alpha-Al2O3 (R-3c), interstitial N, charge -1, C1 symmetry, local vibrational mode: the 2nd highest of 2 by r2SCAN (remark: its lab check passed, but had no case like this; may lie within the host's longitudinal optical band) => harmonic wavenumber 901 cm-1
amorphous Ga-Zn-O with Ga:Zn = 1:1, Ga atom (neighbours O at 1.81, 1.85, 1.91 and 1.94 Å; nearest metal Ga at 2.87 Å; 3.19 Å from the defect) at interstitial H (charge 0; as H on metal; nearest metals Zn at 1.8 Å, Zn at 1.9 Å, Ga at 2.5 Å, Ga at 3.2 Å and Zn at 3.5 Å) by HSE06 on r2SCAN geometries (remark: a learned potential made the glass; the structure isn't a minimum in HSE06; this method's Ga and In couplings were 30 to 70% too small in two measured radicals; the isotropic part lacks core polarization; this form is never the stable one in HSE06) => isotropic ⁶⁹Ga hyperfine coupling -24.6 MHz, principal ⁶⁹Ga hyperfine value (smallest in size) -23.5 MHz, principal ⁶⁹Ga hyperfine value (middle in size) -24.9 MHz, principal ⁶⁹Ga hyperfine value (largest in size) -25.4 MHz
a-InGaZnO₄ obtained at a quenching rate of 270 K ps⁻¹, Zn atom (bonded to 4 O at 1.89 to 2.16 Å), quenched, defect-free, sample ID 4 by HSE06 on r2SCAN geometries (remark: such values missed their lab check; a learned potential made the glass) => quadrupole coupling C_Q of ⁶⁷Zn 40.3 MHz
initially bare wurtzite ZnO(10-10), after adsorbing 1.5 H per nm², reaction 1/2 H2(g) → H(surface), 1.34 nm² cell by RPBE//r2SCAN+rVV10 (remark: not checked against measurements) => mean reaction energy (from zero up to this coverage) -0.20 eV
transition state in the aqueous cleavage of the Si-N bond of Si(CH2SiH3)(OH)2-NHSiH3 (a cluster model of SiCN) by water, 3 further explicit waters, in pure water, direct path with no adduct; at this point: Si-O forms, Si-N breaks and 3 H transfers by ωB97M-V/SMD//B3LYP-D4 => Si-N Wiberg bond order (bond to the leaving group) 0.19, intrinsic atomic orbital charge on the central Si 1.74 e, intrinsic atomic orbital charge on the leaving N -0.97 e, Si-O Wiberg bond order (forming bond) 0.41
anatase-type TiO₂ doped with 1 Ti-site In and 1 O-site Cl per 8 formula units, lowest-energy configuration found, relaxed to zero stress, space group Cm by PBEsol (remark: not checked against measurements; functionals give different forms of the anatase cell; its symmetry isn't settled) => lowest zone-center optical phonon (24-atom cell, no LO-TO splitting) 18 cm-1, highest zone-center optical phonon (24-atom cell, no LO-TO splitting) 826 cm-1
single gas-phase pair of neutral Sn and Xe atoms, different orbitals for different spins, lowest state found by scalar-relativistic r2SCAN => expectation value of S² (2.4 Å apart) 2.01, expectation value of S² (2.6 Å apart) 2.01, expectation value of S² (2.8 Å apart) 2.01, expectation value of S² (3 Å apart) 2.01, expectation value of S² (3.25 Å apart) 2.01
amorphous oxide with a metal composition of In:Ga:Zn = 10:1:1, In atom (neighbours O at 2.12, 2.14, 2.16, 2.18 and 2.63 Å; H at 1.92 Å; nearest metal Ga at 3.11 Å; 1.92 Å from the defect) at interstitial H (charge -1; as H on metal; nearest metals In at 1.9 Å, In at 2.0 Å, Ga at 2.8 Å, Ga at 3.0 Å and In at 3.1 Å) by LAK on r2SCAN geometries (remark: such values missed their lab check, which had only other elements; a learned potential made the glass; usually not the lowest form at this charge) => quadrupole coupling C_Q of ¹¹⁵In -178 MHz, field-gradient asymmetry η 0.47
substitutional Ti at a top-layer Si site of the Si-terminated PtSi(011) surface, lattice parameters b < a < c by r2SCAN+rVV10 on rescaled rev-vdW-DF2 geometries (remark: the same calculation in rev-vdW-DF2 missed its lab check on pure metals; magnetic, but relaxed without spin) => substitution energy (Ti taken from solid Ti, Si returned to solid Si) 0.43 eV, segregation energy (from the like site 5.1 Å deep, negative if this site is favored) 0.21 eV
boron at the coincidence-lattice interface of molybdenum (110) with the tantalum-terminated (0001) face of WC-type TaN, most favorable segregation site, 1 solute per 1.05 nm², supercell with 15:14 surface cells, rotation angle 0.4°, in-plane strains in TaN of 1.4% and -0.7% by r2SCAN (remark: an idealized interface, with no sites tried inside the TaN) => shortest B-Mo distance from the solute 2.08 Å, shortest B-Ta distance from the solute 2.15 Å, Bader charge of the B solute -1.56 e, Voronoi volume of the B solute 10.1 Å³
Si-doped m-ZrO₂ (P21/c), 6.25 cat% Si, in-plane lattice fixed to the polar phase's (111) plane at +1% biaxial strain, most stable orientation of this phase, one Zr₃₀Si₂O₆₄ special quasirandom structure by r2SCAN (remark: not checked against measurements; the monoclinic phase is strongly distorted) => shortest edge of the pseudocubic cell 5.079 Å, middle edge of the pseudocubic cell 5.251 Å, longest edge of the pseudocubic cell 5.471 Å
oxygen vacancy in amorphous mixed In–Zn oxide, metal ratio In:Zn = 2:1, independent structural model 2 with 168 atoms by HISS (remark: a learned potential made the glass; not checked against measurements; the highest saddle's energy is only estimated) => long-range migration barrier from the deepest site (charge +2) 1.36 eV